Computed values

| crystal | case | theory | remark | result |
|---|---|---|---|---|
| surface reaction SiHN(CH₃)₂* → SiN(CH₃)₂* + H* on the Si-terminated MnP-type RhSi(011) surface (axes b < a < c) | - | rev-vdW-DF2 | this method missed its lab check | barrier height from the adsorbed reactant to the transition state 0.75 eV |
| low-density amorphous InGaZnO₄ (5.53 g/cm³) | O atom (bonded to 1 In and 2 Ga; 2.51 Å from the defect) at an O vacancy (charge +2; the missing O was bonded to 2 In and 2 Ga; nearest metals In at 2.3 Å, Ga at 2.5 Å, In at 2.6 Å, Ga at 3.0 Å and Ga at 3.3 Å) | r²SCAN | not checked against measurements; a learned potential made the glass; without the cell's charged background, about 0.2 eV higher per unit of positive charge; with the core hole its sign may differ | initial-state O 1s core-level binding energy shift relative to the O average in the defect-free film 0.30 eV; O 1s BE shift (initial state only, same atom, defective minus pristine) 0.22 eV |
| polar orthorhombic (Pca21) ZrO2 with Yb on 12.5% of the cation sites and compensating vacancies on 3.12% of the O sites | stress-free, one quasi-random Zr28Yb4O62 cell, single domain, axis 1 the long one and 3 along the polarization as counted from fluorite | r2SCAN+rVV10 | not checked against measurements; functionals disagree widely | piezoelectric constant e33 -0.49 C/m² |
| amorphous InGaZnO_x (In/Ga/Zn molar ratio 4/2/3) | O atom (of a hydroxyl; neighbours In at 2.11 Å (which has 6 O), In at 2.24 Å (6 O); H at 0.983 Å; 0.98 Å from the defect) at interstitial H (charge -1; as a hydroxyl; nearest metals In at 2.4 Å, In at 2.5 Å, Ga at 2.9 Å, Ga at 2.9 Å and In at 3.1 Å) | LAK ΔSCF on r2SCAN geometries | a learned potential made the glass; it may ionize in a larger cell; metals trap two of the electrons, and in HSE06 such forms are almost never as stable as charge +1; includes a lasting rearrangement of the glass; without the cell's charged background, about 0.2 eV higher per unit of positive charge | O 1s core-level shift (CLS) from the mean O binding energy in the pristine film 0.75 eV |